First-principles data

CuRh2Se4 in Fd-3m, under biaxial strain of +0.5% in the (110) plane / DFT-PBEsol / cell volume per atom: 19.2 Å3/atom
WMoTe4, freestanding sheet, uniaxial strain of +3% parallel to the shortest primitive vector / Stillinger-Weber (force field) / strain energy per atom: 8.185 meV/atom / in-plane uniaxial stress (+ tensile, − compressive): 2.336 N/m
L10 PtZn in P4/mmm, ε_biax = -3.6% in the (001) plane, all other strains zero / MS2 / electronic density of states near the Fermi level (within about 0.2 eV): 0.221 states/eV per atom / average Fermi velocity: 11.82 10⁵ m/s
Mg2Zn2SeTe3 in Pmm2, +1.8% [001]/[010] shear strain / DFT-PBEsol / calculated direct gap Eg,dir: 1.180 eV
Sc2LuAlO6 in R3 / MACE-MPA-0 (machine-learned potential) (remark: without LO-TO splitting) / maximum zone-center phonon frequency (no LO-TO splitting): 641 cm-1
Pt2NiSi6 in P-3m1 / LAK (remark: doubtful: it includes the strain energy of another functional's geometry) / ΔHf: -0.26 eV atom⁻¹
GeSiO4 in C2, -4.5% [001] uniaxial strain, lateral dimensions fixed / PBE+D3 / calculated band gap: 4.11 eV
InGaO2 in P6_3/mmc / vdW-DF-cx / calculated band gap: 0.00 eV
Li2FeO3 in Cmc2_1, under biaxial strain of -1% in the (100) plane / DFT-PBEsol (remark: doubtful: the gap is so narrow that the bands may be inverted) / conduction-band effective mass: 4.43 m₀
Li2MnFeO4 in P2, +1.5% [010] uniaxial strain / optB88-vdW / maximum site-projected spin moment: 3.510 μ_B
zinc-blende InP in F-43m, -3% [110] uniaxial strain, lateral dimensions fixed / DFT-PBE / strain energy per atom: 8.453 meV/atom / σ_uniaxial (tensile > 0): -3.471 GPa
Na5H7Se4O18 in P-1, under biaxial strain of -1.2% in the (010) plane / PET-OMat-S+D3(BJ) (machine-learned potential) / strain energy per atom: 0.776 meV/atom / ⟨σ∥⟩ (tension positive): -0.869 GPa